Calculated properties

LDA predicts that AuCu3 (space group P6_3/mmc, #194) (keeping the PdCu3 lattice) has a density of states within about 0.2 eV of the Fermi energy of 0.305 states/eV per atom.
HSE12 predicts that Au3Mn2 (space group I4/mmm, #139) (remark: not the ground state) has a density of states within about 0.2 eV of the Fermi energy of 0.278 states/eV per atom, a spin polarization around the Fermi energy of -13.47 % and a maximum site-projected spin moment of 4.522 Bohr magnetons.
r²SCAN predicts that Ti3Al (space group I4/mmm) has a density of states within about 0.2 eV of the Fermi energy of 0.949 states/eV per atom, a Fermi velocity averaged over the Fermi surface of 2.264 10⁵ m/s, a ħω_p (directional average) of 3.256 eV, a free-carrier plasma energy in the ab plane of 3.661 eV, a direction-averaged resistivity scaling figure of merit (ρ0λ) of 13.77 10⁻¹⁶ Ω m² and a ρ0λ within the basal plane of 11.02 10⁻¹⁶ Ω m².
r²SCAN gives Ti4ZnInN2 (space group P-6m2) (-2% uniaxial strain along [1-100]) a density of states within about 0.2 eV of the Fermi energy of 0.459 states/eV per atom, a strain energy Es of 4.355 meV/atom and a uniaxial stress (tension positive) of -5.388 GPa.
vdW-DF2 predicts that W2Mo4RuCu (space group Pmmm) has a density of states within about 0.2 eV of the Fermi energy of 1.113 states/eV per atom.
r2SCAN+SOC gives Ta2WSiC4 (space group P3m1, #156) ((0001) in-plane biaxial strain of +0.8%) a density of states within about 0.2 eV of the Fermi energy of 0.471 states/eV per atom, a strain energy Es of 1.697 meV/atom and an average in-plane stress (σxx + σyy)/2 (tensile > 0) of 2.639 GPa.
HISS predicts that MgScCuSn (space group F-43m) (on the lattice of MgScPdSn) (remark: doubtful) has a density of states within about 0.2 eV of the Fermi energy of 0.337 states/eV per atom and a Fermi velocity averaged over the Fermi surface of 5.040 10⁵ m/s.
r²SCAN gives NbAu5 (space group Cmmm, #65) a density of states within about 0.2 eV of the Fermi energy of 0.792 states/eV per atom.
PBEsol predicts that Mn4Fe2GeSi (space group P-4m2) (at 8 GPa) (remark: doubtful) has a density of states within about 0.2 eV of the Fermi energy of 0.376 states/eV per atom, a spin polarization around the Fermi energy of 60.39 % and a maximum site-projected spin moment of 2.262 Bohr magnetons.
r²SCAN gives YZn4Ag (space group F-43m, #216) (keeping the YPd4Ag lattice) a density of states within about 0.2 eV of the Fermi energy of 0.491 states/eV per atom, a ħω_p (directional average) of 5.433 eV and a direction-averaged resistivity scaling figure of merit (ρ0λ) of 11.43 10⁻¹⁶ Ω m².
r²SCAN predicts that RuRh3 (space group Pmmm) has a density of states within about 0.2 eV of the Fermi energy of 1.081 states/eV per atom, a Fermi velocity averaged over the Fermi surface of 4.749 10⁵ m/s, a ħω_p (directional average) of 8.407 eV and a direction-averaged resistivity scaling figure of merit (ρ0λ) of 4.321 10⁻¹⁶ Ω m².
r²SCAN gives MoV2C2 (space group R-3m, #166) a density of states within about 0.2 eV of the Fermi energy of 0.719 states/eV per atom.
TM gives TaAg2Cu3 (space group P4mm) a density of states within about 0.2 eV of the Fermi energy of 0.520 states/eV per atom.
LDA predicts that YZn2Ge2 (space group P-3m1, #164) has a density of states within about 0.2 eV of the Fermi energy of 0.398 states/eV per atom.
PBEsol predicts that Zr2AuAg (space group Cmmm, #65) (keeping the Zr2AuZn lattice) has a density of states within about 0.2 eV of the Fermi energy of 0.963 states/eV per atom, a Fermi velocity averaged over the Fermi surface of 5.177 10⁵ m/s, a ħω_p (directional average) of 6.712 eV and a direction-averaged resistivity scaling figure of merit (ρ0λ) of 6.634 10⁻¹⁶ Ω m².
r²SCAN gives PbGeSi (space group C2/m, #12) a density of states within about 0.2 eV of the Fermi energy of 0.090 states/eV per atom.
PBEsol predicts that Sr2GaSi (space group Amm2) has a density of states within about 0.2 eV of the Fermi energy of 0.448 states/eV per atom, a Fermi velocity averaged over the Fermi surface of 3.075 10⁵ m/s, a ħω_p (directional average) of 2.086 eV and a direction-averaged resistivity scaling figure of merit (ρ0λ) of 39.58 10⁻¹⁶ Ω m².
HISS gives RhAg4 (space group I4/m, #87) (+2.4% uniaxial strain parallel to [001]) a density of states within about 0.2 eV of the Fermi energy of 0.277 states/eV per atom, a strain energy Es of 1.862 meV/atom and a uniaxial stress (tension positive) of 1.426 GPa.
TASK predicts that CaPdAgGa (space group R3m, #160) has a density of states within about 0.2 eV of the Fermi energy of 0.427 states/eV per atom and a Fermi velocity averaged over the Fermi surface of 7.962 10⁵ m/s.
PBEsol predicts that MgSn8 (space group I4/mmm) (on the lattice of MgIn8) (remark: doubtful) has a density of states within about 0.2 eV of the Fermi energy of 0.542 states/eV per atom.
N12-SX gives Hf4NiGe (space group I422, #97) (remark: doubtful: the average over energy may be far from the value at the Fermi level itself, and can even change the other way) a density of states within about 0.2 eV of the Fermi energy of 0.757 states/eV per atom.
r2SCAN+rVV10 gives γ-MoC (space group P-6m2) (-2% biaxial strain in the (0001) plane) a density of states within about 0.2 eV of the Fermi energy of 0.190 states/eV per atom, a Fermi velocity averaged over the Fermi surface of 5.839 10⁵ m/s, a strain energy Es of 22.02 meV/atom and an average in-plane stress (σxx + σyy)/2 (tensile > 0) of -17.72 GPa.
mTASK predicts that orthorhombic SrCuO2 has a density of states within about 0.2 eV of the Fermi energy of 0.157 states/eV per atom.
LDA predicts that Ti2PtAu (space group Cmmm) has a density of states within about 0.2 eV of the Fermi energy of 1.102 states/eV per atom and a Fermi velocity averaged over the Fermi surface of 3.766 10⁵ m/s.
LAK gives TaWS2Se2 (space group P3m1, #156) (under biaxial strain of +3% in the (0001) plane, other dimensions fixed) a density of states within about 0.2 eV of the Fermi energy of 0.429 states/eV per atom.
LDA predicts that Ru2ZnAl3 (space group Cmmm) has a density of states within about 0.2 eV of the Fermi energy of 0.354 states/eV per atom.
HSE03 gives ZrAgGa5 (space group P4/mmm, #123) a density of states within about 0.2 eV of the Fermi energy of 0.285 states/eV per atom.
SCAN predicts that CaLuS2 (space group R-3m) has a density of states within about 0.2 eV of the Fermi energy of 0.311 states/eV per atom and a Fermi velocity averaged over the Fermi surface of 7.091 10⁵ m/s.
PBEsol gives Hf3TaCN3 (space group Pmm2, #25) (remark: doubtful: the k-mesh, or the interpolation on it, may be too coarse) a density of states within about 0.2 eV of the Fermi energy of 0.296 states/eV per atom.
mBEEF gives Nb2MoRu (space group Fm-3m, #225) a density of states within about 0.2 eV of the Fermi energy of 0.476 states/eV per atom and a Fermi velocity averaged over the Fermi surface of 4.055 10⁵ m/s.
HSE06 gives PdZn3N (space group Pm-3m, #221) (keeping the PdCu3N lattice) a density of states within about 0.2 eV of the Fermi energy of 0.278 states/eV per atom.
r2SCAN+rVV10 predicts that Ta2NiIrPt2Zn2 (space group C222, #21) has a density of states within about 0.2 eV of the Fermi energy of 0.584 states/eV per atom.